Calculated properties

1. Si DB backed by three C atoms near the 4H-SiC(11-20)/SiO2 interface, 0.8 Å into the 4H-SiC from interface 1, total charge 0, reaction: Si-H + H2O → Si-OH + H2: HISS (remark: one path at one site in one model; the reactants have a lower arrangement; not checked against measurements) E_rel of the initial state (ref. charge-neutral passivated site alone and free H2O) -0.11 eV
2. silicon dangling bond back-bonded to three silicon atoms near the interface of HfSiO4 with Si(001), 0.6 Å into the Si from interface 1, the upper (001) face of Si against HfSiO4, total charge 0, reaction: Si-H + H2O → Si-OH + H2: r2SCAN (remark: one path at one site in one model; not checked against measurements) E_rel of the initial state (ref. charge-neutral passivated site alone and free H2O) -0.96 eV, energy of the activated complex (ref. charge-neutral passivated site alone and free H2O) 1.09 eV, product-state energy referenced to the isolated neutral passivated defect and gaseous H2O -0.33 eV
3. Si_2O≡Si dangling bond near the Si(001)/Al2O3 interface, 0.6 Å into the Si from interface 2, the lower (001) face of Si against Al2O3, total charge 0, reaction: Si-H + H2O → Si-OH + H2: HSE06 (remark: one path at one site in one model; not checked against measurements) E_rel of the initial state (ref. charge-neutral passivated site alone and free H2O) -0.64 eV, energy of the activated complex (ref. charge-neutral passivated site alone and free H2O) 0.82 eV, product-state energy referenced to the isolated neutral passivated defect and gaseous H2O -0.86 eV